- gaseous Mn(NH2)(CO)3⁺, sextet, cation of: amidotricarbonylmanganese: ωB97X-D3(BJ) (remark: a ground state's spin is unsure) Mn–N interatomic distance 1.869 Å, shortest centre–ligand Mn–C bond distance 2.294 Å, max. central atom-ligand distance d(Mn-C) 2.326 Å, angle subtended at Mn by two C atoms 104 degrees, θ_min(C–Mn–N) 109 degrees, widest C–Mn–N angle 119 degrees